First-principles data

Compound & Space group & System & Theory & Remark & Result \\
\hline
ScTeCl & - & 2D sheet, -1% uniaxial strain along a shortest lattice vector & HSEsol & - & calculated minimum direct band gap 3.045 eV \\
CoNi₂Cu & P2/m & -3.6% biaxial strain in the (010) plane, other dimensions held & PBEsol & doubtful & ⟨σ∥⟩ (tension positive) -22.80 GPa \\